Computed values

Task: estimate the rVV10 result for InB$_{3}$N$_{2}$As$_{2}$ (Pmm2) (remark: doubtful).
Answer: density of states within about 0.2 eV of the Fermi energy 0.034 states/eV per atom

Q: What does WC give for Hf3NbN4 (P4/mmm)?
A: The density of states within about 0.2 eV of the Fermi energy is 0.342 states/eV per atom.

Q: What does WC give for SnNiAg$_{2}$ (F$\bar{4}$3m) (-0.5% uniaxial strain along [001])?
A: The density of states within about 0.2 eV of the Fermi energy is 0.442 states/eV per atom, the Fermi-surface average of v$_{F}$ is 7.567 10⁵ m/s, the strain energy is 0.050 meV per atom and the longitudinal stress in uniaxial tension (+) or compression (−) is -0.132 GPa.

Task: estimate the LDA result for ReTiS$_{3}$Se (P3m1).
Answer: density of states within about 0.2 eV of the Fermi energy 0.650 states/eV per atom

Task: estimate the TPSS result for AlGa$_{2}$N$_{2}$Sb (P3m1) (remark: doubtful).
Answer: density of states within about 0.2 eV of the Fermi energy 0.225 states/eV per atom

Q: What does PBEsol give for rock-salt LaTe?
A: The density of states within about 0.2 eV of the Fermi energy is 0.651 states/eV per atom, the Fermi-surface average of v$_{F}$ is 6.884 10⁵ m/s, the intraband plasma frequency ω$_{p}$ (isotropic average) is 5.154 eV and the product of resistivity and electron mean free path, averaged over directions is 13.61 10⁻¹⁶ Ω m².

Q: What does PBE give for NbTaCN (P4/mmm) (+4.5% uniaxial strain along [001])?
A: The density of states within about 0.2 eV of the Fermi energy is 0.400 states/eV per atom, the Fermi-surface average of v$_{F}$ is 8.047 10⁵ m/s, the strain energy is 35.39 meV per atom and the longitudinal stress in uniaxial tension (+) or compression (−) is 21.74 GPa.

Task: estimate the PBEsol result for Cu$_{3}$Fe$_{5}$ (I4/mmm).
Answer: density of states within about 0.2 eV of the Fermi energy 0.857 states/eV per atom, spin polarisation near the Fermi level -46.58 % and largest local magnetic moment (spin contribution) 2.578 μ_B

Task: estimate the PBE result for β-AlNi.
Answer: density of states within about 0.2 eV of the Fermi energy 0.428 states/eV per atom and Fermi-surface average of v$_{F}$ 6.853 10⁵ m/s

Task: estimate the LDA result for ordered Zn$_{0.5}$Cd$_{0.5}$O (P4/mmm) (+1.2% biaxial strain in the (100) plane).
Answer: density of states within about 0.2 eV of the Fermi energy 0.109 states/eV per atom, strain energy 2.694 meV per atom and average of the two in-plane principal stresses (tension taken as positive) 3.193 GPa

Task: estimate the revTPSS result for Co$_{3}$Ti$_{3}$GeSi$_{2}$ (P$\bar{6}$2m).
Answer: density of states within about 0.2 eV of the Fermi energy 0.761 states/eV per atom

Q: What does r2SCAN give for MoSi$_{2}$ (Fm$\bar{3}$m)?
A: The density of states within about 0.2 eV of the Fermi energy is 0.734 states/eV per atom and the Fermi-surface average of v$_{F}$ is 4.696 10⁵ m/s.

Task: estimate the r2SCAN result for C54 TiSi2 (Fddd) (+1.5% biaxial strain in the (010) plane).
Answer: density of states within about 0.2 eV of the Fermi energy 0.353 states/eV per atom, strain energy 8.866 meV per atom and average of the two in-plane principal stresses (tension taken as positive) 6.488 GPa

Task: estimate the r2SCAN result for stumpflite (PtSb).
Answer: density of states within about 0.2 eV of the Fermi energy 0.447 states/eV per atom and Fermi-surface average of v$_{F}$ 7.766 10⁵ m/s

Q: What does PBEsol give for NiAs-type SnPt (P6$_{3}$/mmc)?
A: The density of states within about 0.2 eV of the Fermi energy is 0.366 states/eV per atom, the Fermi-surface average of v$_{F}$ is 9.671 10⁵ m/s, the intraband plasma frequency ω$_{p}$ (isotropic average) is 7.294 eV, the ab-plane unscreened plasma frequency is 7.962 eV, the ω$_{p}$ ∥ c is 5.728 eV and the product of resistivity and electron mean free path, averaged over directions is 10.09 10⁻¹⁶ Ω m².

Q: What does LDA give for TiSe (P6$_{3}$/mmc) (on the lattice of TiS)?
A: The density of states within about 0.2 eV of the Fermi energy is 0.479 states/eV per atom.